First-principles data

At the r²SCAN level, trigonal Hf₂NiCu₃AlGa (P3m1, trigonal) (2 + 2 superlattice) shows a crystallographic density Dx of 9.955 g/cm³, a mean NN distance of 2.515 Å, a lattice constant a of 4.139 Å, a c lattice constant of 15.81 Å, an average distance between Al and its 6 nearest neighbours of 2.486 Å and an average distance between Ga and its 6 nearest neighbours of 2.491 Å.